Simulation summary

Calculations on a cubic MgRhCoSi(110) slab (F-43m) (4.1 Å film) with r²SCAN yield a calculated band gap of 0.00 eV.

With PBEsol, we obtain for MoPbO4 (I41md) a calculated band gap of 0.96 eV.

Calculations on a monoclinic Y2IrNi(010) slab (P2_1/m) (8.1 Å film) with r2SCAN+rVV10 yield a calculated band gap of 0.00 eV.

Calculations on tetragonal FeRhCu2 (I-4m2) with PBEsol+DMFT yield a calculated band gap of 0.00 eV.

Calculations on the (100) surface of MnNiCu2 (I-4m2) (3.6 Å film) with r2SCAN+rVV10 yield a calculated band gap of 0.00 eV.

Calculations on a (110) slab of ordered W0.4Mo0.6 (about 9 Å thick, with Nb for the outermost Mo) with PBEsol yield a calculated band gap of 0.00 eV.

With HSE06+D3(BJ), we obtain for monoclinic InGa5TeSe2S3 (Cm) a calculated band gap of 1.85 eV.

Calculations on monoclinic ordered Rb0.4Na0.6Br (C2/m) with HSE12s yield a calculated band gap of 5.18 eV.

Calculations on a monoclinic CoNiCu4(010) slab (Cm) (3.7 Å film) with HSE06 yield a calculated band gap of 0.00 eV.

With HSE06, we obtain for an orthorhombic AuCu4(010) slab (Immm) (7.1 Å film) a calculated band gap of 0.00 eV.

With HSE06, we obtain for a monoclinic Pb3CdSeTe3(010) slab (Cm) (8.8 Å film) a calculated band gap of 1.49 eV.

Calculations on tetragonal TiAlIr2Co8 (P-4m2) with revTPSS (remark: doubtful) yield a calculated band gap of 0.00 eV.